According to HSE06 on r²SCAN geometries, an O atom (bonded to 1 Ga and 3 Zn; 3.55 Å from the defect) at an O vacancy holding two H (charge +2; as one H on metal and a hydroxyl; the missing O was bonded to 3 In and 1 Ga; nearest metals In at 2.1 Å, In at 2.2 Å, Ga at 2.3 Å, In at 2.4 Å and Ga at 3.4 Å) in amorphous InGaZnO4 (remark: such values missed their lab check; a learned potential made the glass) has a NQCC C_Q for ¹⁷O of 4.15 MHz.
According to LAK on r²SCAN geometries, an O atom (bonded to 3 Ga; 2.88 Å from the defect) at interstitial H (charge -1; as H on metal; nearest metals In at 1.8 Å, Ga at 2.1 Å, In at 2.3 Å, Ga at 3.3 Å and In at 3.4 Å) in amorphous ternary oxide containing indium and gallium in a mole ratio of 1 to 1 (remark: such values missed their lab check; a learned potential made the glass; usually not the lowest form at this charge) has a NQCC C_Q for ¹⁷O of 4.97 MHz.